DFT results

Y3FeO6 (Cmc21) | r2SCAN+U | atomic volume: 13.3 Å³/atom